crystal, space group, functional, transverse wave speed c_T in a polycrystalline solid [km/s], Debye temperature from elastic constants [K]
Fe3SnAl2, P4/mmm, PBEsol, 3.704, 528.2
K2CdSnS4, C2, PBEsol, 1.741, 191.1
BeZn2CdTe4, Pm, PBEsol, 2.024, 222.3
BeZn2S3, Imm2, PBEsol, 3.372, 431.9
TiNb5Fe4Pd2, I4/mmm, MACE-MPA-0 (machine-learned potential), 2.100, 287.0
Pt8Co2ZnHg, I4/mmm, PBEsol, 2.076, 284.9
RuPt, P4/mmm, PBEsol, 3.147, 431.5
Mg2Hg2SeS3, Pm, PBEsol, 1.755, 201.9
RbKAu2SeS, Amm2, PBEsol, 1.068, 114.8
AlNbO4, C2/c, PBEsol, 3.258, 516.5
Sc4S3O3, C2, r2SCAN, 4.026, 517.9
BeMg3Te3S, Cm, PBEsol, 2.138, 237.2
K2TlBiI4Br2, P1, PBEsol, 0.923, 88.38
Cs2Ag2TiSe4, C222, PBEsol, 1.648, 176.9
La6Ge2SeS3, C2, PET-OMAD-S (machine-learned potential), 1.842, 206.2
ZnCd2HgSe4, Cm, PET-MAD-S 1.6 (machine-learned potential), 1.674, 185.7
LaY2Rh3C6, C2, SevenNet-l3i5 (machine-learned potential), 2.747, 379.4
KNaCu2TeSe, C2/m, PET-OMAD-S+D3(BJ) (machine-learned potential), 2.353, 278.3
PbZn3TeSe3, Pm, PBEsol, 1.433, 161.8
BaWO4, P21/m, PBEsol, 2.447, 330.0
Pb3ZnSn2S6, C2/m, PBEsol, 1.801, 208.8
CoRh3Fe2Ga2, Fmmm, MACE-MPA-0 (machine-learned potential), 2.813, 395.3
Cs6H4IBr, C2/m, MACE-MPA-0 (machine-learned potential), 1.335, 130.8
BaSrZn4O6, C2/m, PBEsol, 2.956, 422.2
HgZn3S2Se2, Pm, PBEsol, 2.099, 249.4
K2CaCdBiSb, I212121, PBEsol, 1.652, 168.0
RuPt3, Pm-3m, PBEsol, 2.513, 343.0
MgCuInTeS2, Cm, MACE-MPA-0 (machine-learned potential), 2.042, 232.4
In3CrNi2O6, C2/m, PET-OMat-S (machine-learned potential), 2.815, 396.6
CuGaTeS, Cc, PET-MAD-S 1.6 (machine-learned potential), 2.344, 275.4
Ca4Sc4Ga2O13, I-42m, PBEsol, 2.706, 353.9
Pt9CdIn2, P-3m1, PET-OMAD-S (machine-learned potential), 1.786, 238.4